Simulation summary

| Compound | Space group | Theory | Result |
|---|---|---|---|
| MnP-type MoAs | Pnma, no. 62 | phonons alone in r2SCAN, at 300 K | mean free path of electrons at 300 K in r2SCAN, with any correction for spin-orbit coupling 3.7 nm; phonon-limited resistivity at 300 K in r2SCAN, with any correction for spin-orbit coupling 56.51 μΩ cm |
| HfAl4C4 | P-3m1 | the Boltzmann equation for a metal (on r2SCAN's electron-phonon coupling, with PBEsol's spin-orbit correction) | mean free path of electrons at 300 K in r2SCAN, with any correction for spin-orbit coupling 6.3 nm; phonon-limited resistivity at 300 K 111.52 μΩ cm; resistivity at 300 K of a square wire 8 nm wide in r2SCAN, with any correction for spin-orbit coupling 111.5 μΩ cm; Drude lifetime of the electrons at 300 K in r2SCAN, with any correction for spin-orbit coupling 14.7 fs; ratio of the highest to the lowest resistivity by direction in r2SCAN, with any correction for spin-orbit coupling 25.88; phonon-limited resistivity at 300 K along the best direction in r2SCAN, with any correction for spin-orbit coupling 75.78 μΩ cm |